First-principles data

Within r2SCAN meta-GGA, a lithium interstitial defect in orthorhombic Gd2TiO5 is found to have a volume occupied by a single inserted Li atom of 4.8 Å3 and a net cell magnetic moment change ΔM for one added Li atom of 0.25 μ_B. Within r2SCAN+rVV10, interstitial Li in Cd3Zn2TeSe4 (space group Imm2) is found to have a volume occupied by a single inserted Li atom of 19.0 Å3 and a net cell magnetic moment change ΔM for one added Li atom of 0.00 μ_B. A lithium interstitial defect in ordered Mg0.5Cd0.5Te0.25Se0.75 (space group C2) was studied in r2SCAN+rVV10, where its volume occupied by a single inserted Li atom equals 18.6 Å3 and its net cell magnetic moment change ΔM for one added Li atom equals 0.00 μ_B.